{"compound": "alpha-Al2O3", "space_group": "R-3c", "system": "Mg on Al's site next to N on O's site, charge +3, spin 1/2, about C1 symmetry, nucleus: O with 3 Al at 1.83 to 1.90 Å and 1 Mg at 1.89 Å, 2.68 Å from the atom with the most spin", "method": "r²SCAN on HSE06 geometries", "remark": "in a test radical the isotropic part was over 25% off the all-electron value", "¹⁷O Fermi contact term [MHz]": -2.99, "A_dip(¹⁷O) (A∥ = A_iso + 2A_dip) [MHz]": -2.42}
{"compound": "monoclinic HfO2", "space_group": "P21/c", "system": "N on O's site next to Sc on Hf's site, charge +1, spin 1/2, on the O site with 3 Hf at a mean 2.08 Å, about C1 symmetry, nucleus: O with 3 Hf at 2.05 to 2.11 Å, 2.72 Å from the atom with the most spin", "method": "DD-PBE0 on HSE06 geometries", "¹⁷O Fermi contact term [MHz]": -9.01, "A_dip(¹⁷O) (A∥ = A_iso + 2A_dip) [MHz]": -4.92, "¹⁷O nuclear quadrupole coupling e²Qq/h [MHz]": -0.90, "∫(ρ↑ − ρ↓) dV over the atom's Voronoi cell [electrons]": 0.028}
{"compound": "m-ZrO2", "system": "Pt-on-Zr substitution (PtZr), charge +2, spin 1, about C1 symmetry, nucleus: O with 3 Zr at 2.05 to 2.20 Å, 2.76 Å from the atom with the most spin", "method": "DD-PBE0 on HSE06 geometries", "remark": "a lower, rearranged state exists", "¹⁷O Fermi contact term [MHz]": -3.79, "A_dip(¹⁷O) (A∥ = A_iso + 2A_dip) [MHz]": -4.19, "∫(ρ↑ − ρ↓) dV over the atom's Voronoi cell [electrons]": 0.048}